Formula & Symmetry & Case & Method & Remark & Result \\
\hline
Li$_{5}$Ni$_{4}$AlTi$_{2}$O$_{12}$ & C2, No. 5 & - & HSE06 & - & calculated least direct gap 4.27 eV \\
HfBeSi & P6$_{3}$/mmc, No. 194 & - & r²SCAN & - & resistivity at 300 K of a square wire 8 nm wide in r2SCAN 56.7 μΩ cm \\
L10 MnIr & P4/mmm, No. 123 & - & r²SCAN & - & bulk modulus 225 GPa \\
AgCuMgGeTe$_{4}$(121) surface & I$\bar{4}$, No. 82 & - & r²SCAN+rVV10 & - & surface energy 0.5 J/m2 \\
LiNi3B2 & P6222 & - & r²SCAN & - & resistivity at 300 K of a square wire 8 nm wide in r2SCAN 26.1 μΩ cm \\
NaBi$_{4}$Mg$_{2}$O$_{4}$F$_{9}$ & Cmc2$_{1}$, No. 36 & - & HSE06 & - & calculated band gap 4.5 eV \\
Ga$_{2}$TaNb$_{3}$O$_{12}$ & C2/m, No. 12 & - & r²SCAN & without LO-TO splitting & highest zone-center phonon frequency 845 cm-1 \\
PbBiTeI3 & P21/m & temperature: 300 & Boltzmann equation in PET-MAD, on a structure that the potential relaxed and DFT didn't & - & mean lattice thermal conductivity at 300 K by the Boltzmann equation in a learned potential 0.77 W/(m K); lattice thermal conductivity in its best direction at 300 K by the Boltzmann equation in a learned potential 1.41 W/(m K); lattice thermal conductivity in its worst direction at 300 K by the Boltzmann equation in a learned potential 0.19 W/(m K); ratio of the best direction's lattice thermal conductivity to the worst's at 300 K by the Boltzmann equation in a learned potential 7.23; mean lattice thermal conductivity with one isotope of each element at 300 K by the Boltzmann equation in a learned potential 0.77 W/(m K); mean width of the phonons, as a share of their frequency, at 300 K by the Boltzmann equation in a learned potential 3.30 % \\
PbIn8O8 & Fm-3m & (210) surface & r²SCAN & - & surface energy 0.3 J/m2 \\
MgAl$_{3}$Si$_{5}$(211) surface & P$\bar{4}$3m, No. 215 & - & r²SCAN & - & surface energy 0.8 J/m2 \\
LuTaP2 & P63/mmc & (10-11) surface & r²SCAN & - & work function 3.8 eV \\
Nd$_{2}$NiPdO$_{5}$ & P4$_{1}$, No. 76 & - & r²SCAN & 4f moments left out & net magnetic moment 0.0 μB/atom \\